First-principles data

LAK on r2SCAN geometries predicts that a Ga atom (bonded to 4 O; 2.60 Å from the defect) at interstitial H (charge -1; as a hydroxyl; nearest metals Zn at 2.4 Å, Ga at 2.6 Å, In at 2.6 Å, In at 2.7 Å and Ga at 2.9 Å) in low-density a-InGaZnO₄ model with ρ = 5.24 g·cm⁻³ (remark: such values missed their lab check; a learned potential made the glass; metals trap two of the electrons, and in HSE06 such forms are almost never as stable as charge +1; the sign means little, as η is near 1) has a nuclear quadrupole coupling constant C_Q of ⁷¹Ga of 11.0 MHz.